DFT (LDA) predicts that Sr2SeH2 in I4/mmm (+4.5% shear strain between [110] and [001]) has an energy relative to the unstrained cell of 2.588 meV/atom and a shear stress of 0.994 GPa.
SevenNet-0 (machine-learned potential) predicts that SnNb2O6 (tin niobate) in C2/c (-3.6% uniaxial strain along [100]) has an energy relative to the unstrained cell of 5.729 meV/atom and a uniaxial stress, positive in tension of -3.696 GPa.
DFT (LDA) gives cubic aluminium phosphide (-2.4% biaxial strain in the (111) plane) an energy relative to the unstrained cell of 14.49 meV/atom and a mean in-plane stress, positive in tension of -4.935 GPa.
DFT (r2SCAN) gives SrAl2O4 (strontium aluminate) in C2 (-1.5% biaxial strain in the (010) plane) an energy relative to the unstrained cell of 2.945 meV/atom and a mean in-plane stress, positive in tension of -2.307 GPa.
DFT (r2SCAN) predicts that BaSiO3 (barium metasilicate) in R-3m (+2.4% biaxial strain in the (11-20) plane, other dimensions held) has an energy relative to the unstrained cell of 15.54 meV/atom and a mean in-plane stress, positive in tension of 8.227 GPa.
DFT (r2SCAN) predicts that ordered MgS0.5Te0.5 in P3m1 (+2.25% biaxial strain in the (0001) plane, other dimensions held) has an energy relative to the unstrained cell of 8.739 meV/atom and a mean in-plane stress, positive in tension of 2.170 GPa.
DFT-PBEsol predicts that SrZnO2 (strontium zinc oxide) in R-3m (-1.2% biaxial strain in the (0001) plane) has an energy relative to the unstrained cell of 1.981 meV/atom and a mean in-plane stress, positive in tension of -1.145 GPa.
r2SCAN+rVV10 predicts that tetragonal barium plumbate in I4/mcm (-2% biaxial strain in the (100) plane) has an energy relative to the unstrained cell of 9.171 meV/atom and a mean in-plane stress, positive in tension of -4.909 GPa.
GFN1-xTB (tight binding) gives 2H-silicon carbide (+2.4% uniaxial strain along [1-100]) an energy relative to the unstrained cell of 6.999 meV/atom and a uniaxial stress, positive in tension of 8.262 GPa.
r2SCAN+rVV10 gives chalcopyrite CdSnSb2 (-2.4% biaxial strain in the (100) plane) an energy relative to the unstrained cell of 7.355 meV/atom and a mean in-plane stress, positive in tension of -1.460 GPa.
GFN1-xTB (tight binding) predicts that zinc-blende gallium(III) arsenide in F-43m (+3.6% uniaxial strain along [111]) has an energy relative to the unstrained cell of 8.499 meV/atom and a uniaxial stress, positive in tension of 3.110 GPa.
DFT-PBEsol gives GaAlBAs3 in P3m1 (+3% biaxial strain in the (0001) plane, other dimensions held) an energy relative to the unstrained cell of 19.48 meV/atom and a mean in-plane stress, positive in tension of 4.990 GPa.
DFT-PBEsol gives Ta4Nb4MnFe in Cmmm (+0.8% uniaxial strain along [010]) (remark: doubtful) an energy relative to the unstrained cell of 0.868 meV/atom.
SevenNet-l3i5 (machine-learned potential) predicts that PdSeO4 (palladium selenate) in C2/c (+1.2% uniaxial strain along [100]) has an energy relative to the unstrained cell of 0.130 meV/atom and a uniaxial stress, positive in tension of 0.206 GPa.
PET-MAD-S 1.6 (machine-learned potential) predicts that BaLa2Se3 in P-3m1 (+3.6% shear strain between [11-20] and [0001]) has an energy relative to the unstrained cell of 5.692 meV/atom and a shear stress of 1.634 GPa.
MS2 predicts that ScIn2N3 in P-3m1 (-1.5% biaxial strain in the (0001) plane) has an energy relative to the unstrained cell of 7.862 meV/atom and a mean in-plane stress, positive in tension of -6.382 GPa.
MACE-MPA-0 (machine-learned potential) gives TiO2(B) in C2/m (+0.75% shear strain between [001] and [010]) an energy relative to the unstrained cell of 0.138 meV/atom and a shear stress of 0.480 GPa.
DFT (r2SCAN) predicts that Si2CN4 in Aea2 (+1.5% shear strain between [001] and [100]) has an energy relative to the unstrained cell of 0.823 meV/atom and a shear stress of 1.332 GPa.
PET-OMat-S (machine-learned potential) predicts that Sn2AsS in R-3m (-2.4% uniaxial strain along [11-20]) has an energy relative to the unstrained cell of 2.807 meV/atom and a uniaxial stress, positive in tension of -1.504 GPa.
r2SCANh+SOC predicts that HgZn3S3Te in R3m (+1.6% uniaxial strain along [1-100], other dimensions held) has an energy relative to the unstrained cell of 1.768 meV/atom and a uniaxial stress, positive in tension of 1.587 GPa.
MACE-MPA-0+D3(BJ) (machine-learned potential) predicts that Ga3PAs2 in P3m1 (+1.5% uniaxial strain along [0001], other dimensions held) has an energy relative to the unstrained cell of 2.235 meV/atom and a uniaxial stress, positive in tension of 2.147 GPa.
PET-OMat-S+D3(BJ) (machine-learned potential) predicts that Ga2Al2BP5 in R3m (+1.5% biaxial strain in the (10-10) plane) has an energy relative to the unstrained cell of 5.021 meV/atom and a mean in-plane stress, positive in tension of 2.889 GPa.
PET-MAD-S 1.6+D3(BJ) (machine-learned potential) gives ordered Ga0.25Al0.75N in Amm2 (-1% uniaxial strain along [100]) an energy relative to the unstrained cell of 1.109 meV/atom and a uniaxial stress, positive in tension of -3.389 GPa.
r2SCAN+SOC gives Ba3PtO4 in I4/mmm (+1% biaxial strain in the (001) plane) an energy relative to the unstrained cell of 3.420 meV/atom and a mean in-plane stress, positive in tension of 2.950 GPa.
DFT (LDA) predicts that cotunnite hafnium dioxide (+2.4% biaxial strain in the (001) plane, other dimensions held) has an energy relative to the unstrained cell of 20.80 meV/atom and a mean in-plane stress, positive in tension of 13.85 GPa.
DFT (r2SCAN) gives Ga2O3 in Pbcn (+1% biaxial strain in the (010) plane) an energy relative to the unstrained cell of 2.464 meV/atom and a mean in-plane stress, positive in tension of 4.131 GPa.
DFT (LDA) gives zinc-blende GaN in F-43m (+2.4% biaxial strain in the (110) plane, other dimensions held) an energy relative to the unstrained cell of 17.99 meV/atom and a mean in-plane stress, positive in tension of 10.24 GPa.
r2SCAN+D3(BJ) gives Ga3Al3TeSe2S3 in P31m (+2% biaxial strain in the (0001) plane) an energy relative to the unstrained cell of 7.253 meV/atom and a mean in-plane stress, positive in tension of 2.330 GPa.
PET-MAD-S 1.6 (machine-learned potential) gives orthorhombic LaInO3 in Pnma (-0.75% uniaxial strain along [100]) an energy relative to the unstrained cell of 0.381 meV/atom and a uniaxial stress, positive in tension of -1.152 GPa.
r2SCAN+D4 predicts that zinc-blende indium(III) nitride (+2.4% uniaxial strain along [111]) has an energy relative to the unstrained cell of 5.837 meV/atom and a uniaxial stress, positive in tension of 5.426 GPa.
DFT (r2SCAN) gives scrutinyite-type stannic oxide (+1.8% shear strain between [010] and [100]) an energy relative to the unstrained cell of 1.519 meV/atom and a shear stress of 2.279 GPa.
PET-OMat-S (machine-learned potential) gives BaIrNiCu in R3m (+1.6% biaxial strain in the (0001) plane, other dimensions held) an energy relative to the unstrained cell of 8.592 meV/atom and a mean in-plane stress, positive in tension of 3.934 GPa.